First-principles data

With vdW-DF-cx, we obtain for KMnSe<sub>2</sub> in No. 119 (remark: doubtful: it includes the strain energy of another functional's geometry) a ΔH<sub>f</sub> of -0.64 eV per atom.